Simulation summary

| Formula | System | Method | Remark | Result |
|---|---|---|---|---|
| CaF₂(111) | ligand transfer F* + HBr → Br* + HF, which hands Br to a top Ca atom (originally bonded to 7 F), 1.52 nm² surface cell | r2SCAN+rVV10 | the saddle covers only a later part of the step | q_Bader(F, reacting atom) at the TS -0.79 e; q_Bader(H, reacting atom) at the TS 0.63 e; q_Bader(Br, reacting atom) at the TS -0.70 e |
| amorphous SiO2 with 4.1 F per nm² | reaction F* + SiMe3(NMe2) → NMe2* + SiMe3F (SiMe3(NMe2) = (dimethylamino)trimethylsilane), 1.45 nm² cell | r2SCAN+rVV10 | one patch of a glass that a learned potential made; the slab has a lower form | q_Bader of the reacting F atom at the transition state -0.90 e; q_Bader of the reacting N atom at the transition state -1.52 e |
| LaF₃(0001) | ligand transfer F* + SiCl4 → Cl* + SiFCl3, which hands Cl to a top La atom (originally bonded to 9 F; already with 2 Cl in place of as many F), 1.33 nm² surface cell | r2SCAN+rVV10 | other bonds change too | q_Bader(F, reacting atom) at the TS -0.89 e; q_Bader(Si, reacting atom) at the TS 3.07 e; q_Bader(Cl, reacting atom) at the TS -0.72 e |
| fluorinated α-Al₂O₃(0001) with 10.2 F/nm² | ligand transfer F* + AlCl(CH3)2 → Cl* + AlF(CH3)2, which hands Cl to a top Al atom (originally bonded to 2 O and 2 F), 1.37 nm² surface cell | r2SCAN+rVV10 | the starting site has a lower form | q_Bader(F, reacting atom) at the TS -0.93 e; q_Bader(Cl, reacting atom) at the TS -0.81 e |